{"formula": "Pt(111) without adsorbates", "case": "one impact of a neutral 6.8 eV Xe atom, projectile launched 45° from the normal, aimed to miss one top-layer platinum atom by 1.31 Å and another by 1.61 Å, 0 K substrate, depths taken from the highest host atom, negative above it", "xc": "r²SCAN molecular dynamics", "remark": "one trajectory, not a mean", "gain in potential energy (at 129.2 fs) [eV]": 2.62, "gain in potential energy (at 135 fs) [eV]": 2.60, "gain in potential energy (at 191.3 fs) [eV]": 1.64, "gain in potential energy (at 243.1 fs) [eV]": 1.68, "gain in potential energy (at 294.7 fs) [eV]": 1.37, "gain in potential energy (at 346.7 fs) [eV]": 0.90}
{"formula": "hydrogen-modified silicon (100) (starting surface: clean, p(2×2) asymmetric dimers, amount added: 5.1 atoms/nm²)", "case": "recoil ejection of SiH from the surface, COM kick to SiH along the outward normal, E_recoil = 9.696 eV, 3 Si-Si bonds to slab, group's Si at depth 1.39 Å from topmost atom, A_cell = 1.18 nm², T = 0 K, one run", "xc": "r²SCAN molecular dynamics", "gain in potential energy (at 75.12 fs) [eV]": 7.30, "gain in potential energy (at 93.74 fs) [eV]": 7.27, "gain in potential energy (at 115.68 fs) [eV]": 7.44}
{"formula": "W(110) without adsorbates", "case": "one impact of a neutral 25 eV Ar atom, projectile launched perpendicular to the surface, aimed to miss one top-layer tungsten atom by 1.57 Å and another by 1.69 Å, 0 K target, depths taken from the highest host atom, negative above it", "xc": "r²SCAN molecular dynamics", "remark": "one trajectory, not a mean", "gain in potential energy (at 170.5 fs) [eV]": 13.67, "gain in potential energy (at 380.5 fs) [eV]": 6.83}